First-principles data

According to r2SCAN+rVV10, GaCu₃Te₄ (#31) has a band center ε_5s − EF of occupied Te states of -11.38 eV, a per-atom electron population of the occupied Te(5p) states of 4.5 and a band center ε_5p − EF of occupied Te states of -2.88 eV. At the r2SCAN+rVV10 level, AgTlCsTe₂ (#12) shows a band center ε_4d − EF of occupied Ag states of -4.27 eV, a per-atom electron population of the occupied Te(5s) states of 1.8, a band center ε_5s − EF of occupied Te states of -11.19 eV, a per-atom electron population of the occupied Te(5p) states of 4.6 and a band center ε_5p − EF of occupied Te states of -2.43 eV. At the DFT (r2SCAN) level, Chevrel-phase Mo₆SnS₈ shows a band center ε_3p − EF of occupied S states of -3.74 eV. At the DFT (r2SCAN) level, Cm₃P₂S (#71) shows a band center ε_3p − EF of occupied S states of -4.71 eV. At the r2SCAN+rVV10 level, PaMn₂Se₆ (#12) shows a band center ε_4p − EF of occupied Se states of -3.06 eV. According to r2SCAN+rVV10, SnIn₂NiTe (#123) has a band center ε_5s − EF of occupied Sn states of -6.96 eV, a per-atom electron population of the occupied Sn(5p) states of 2.2, a band center ε_5p − EF of occupied Sn states of -3.35 eV, a per-atom electron population of the occupied Te(5s) states of 1.8, a band center ε_5s − EF of occupied Te states of -10.65 eV and a per-atom electron population of the occupied Te(5p) states of 4.4. At the DFT (r2SCAN) level, Y5P4Te (Immm) shows a band center ε_5p − EF of occupied Te states of -4.20 eV. At the DFT (r2SCAN) level, SnMg₂Ag₃S₆ (#12) shows a band center ε_3p − EF of occupied S states of -2.69 eV. At the DFT (r2SCAN) level, Cr₄CuTlSe₈ (#216) shows a band center ε_3d − EF of occupied Cr states of -2.30 eV, a per-atom electron population of the occupied Se(4p) states of 4.6 and a band center ε_4p − EF of occupied Se states of -3.09 eV. According to DFT (r2SCAN), AuY₄C₂S (#187) has a band center ε_3p − EF of occupied S states of -4.12 eV. At the DFT (r2SCAN) level, Pd₂Eu₃P₄ (#12) shows a band center ε_3p − EF of occupied P states of -3.67 eV. At the DFT (r2SCAN) level, VBiS₂ (#2) shows a band center ε_3p − EF of occupied S states of -3.57 eV.